DFT results

| Crystal | Symmetry | Case | Theory | Remark | Result | measured |
|---|---|---|---|---|---|---|
| monoclinic fergusonite LuNbO₄ | - | +0.8% uniaxial strain along [100] | r2SCAN | - | static dielectric constant ε_0 20.2 | unstrained LuNbO4 (C2/c): static permittivity 17.4 (ceramic, microwave frequency (GHz)) |
| rhombohedral ordered Sr₀.₅Ca₀.₅Br | R-3m | +3% uniaxial strain along [1-100] | HSE06 | - | softest optical mode frequency at q = 0 (negative if unstable) 27.51 cm^-1 | - |
| tetragonal ordered LaRuGe₀.₅Si₀.₅ | P4mm | at 6 GPa | PET-OMAD-S (machine-learned potential) | - | average volume per atom 19.7 A^3/atom | - |
| tetragonal B₅N₄As | I-4 | - | r2SCAN | - | calculated E_gap 3.49 eV | - |
| rhombohedral ordered Cd₀.₂₅Zn₀.₇₅Te | R3m | +3% uniaxial strain along [11-20] | SevenNet-l3i5 (machine-learned potential) | - | average volume per atom 31.5 A^3/atom | - |
| orthorhombic MgRuZn | Imma | - | r2SCAN | - | electrical resistivity at 300 K 16.2 μΩ-cm | - |
| Al4Se3S | Cm | - | rVV10 | - | hole effective mass (harmonic mean over directions) 0.429 mₑ; modulus of rigidity (Hill average) 17.85 GPa; VRH Young's modulus 45.13 GPa; Poisson's ratio (Hill) 0.264 | - |
| rhombohedral Ba₂AuO₂Cl | R-3m | - | LDA+U | - | average volume per atom 24.1 A^3/atom | - |
| Ba3SrAg4Se6 | Cm | - | r2SCAN | - | CBM effective mass 0.21 mₑ | - |
| rhombohedral CdGaAsS | R3m | +1% biaxial strain in the (0001) plane | PBEsol | - | strain energy per atom 1.276 meV per atom; mean in-plane stress σ_∥ (positive = tensile) 1.235 GPa | - |
| tetragonal ordered Ga₀.₅Al₀.₅P₀.₅Sb₀.₅ | P-4m2 | at 6 GPa | MN15 | - | calculated direct gap E_g,dir 2.248 eV | - |
| rhombohedral ordered In₀.₈Ga₀.₂As₀.₆Sb₀.₄ | R3m | +1.5% biaxial strain in the (11-20) plane, other dimensions held | r2SCAN | - | softest optical mode frequency at q = 0 (negative if unstable) 28.40 cm^-1 | - |
| trigonal ordered Ga₂.₅In₁.₅N₃As | P3m1 | - | r2SCAN | - | softest optical mode frequency at q = 0 (negative if unstable) 16.34 cm^-1 | - |
| tetragonal SrAl₂S₄ | I422 | - | PET-OMAD-S (machine-learned potential) | - | average volume per atom 22.8 A^3/atom | - |
| tetragonal Nb₂In | I4/mmm | - | r2SCAN | - | lattice parameter a 3.498 angstrom; c 9.491 angstrom; mass per unit volume 8.599 g/cc; avg. NN distance r_NN 2.873 angstrom | - |
| TaRu2Pt | I-4m2 | - | rev-vdW-DF2 | doubtful: it includes the strain energy of another functional's geometry | ΔH_f -0.38 eV atom⁻¹ | - |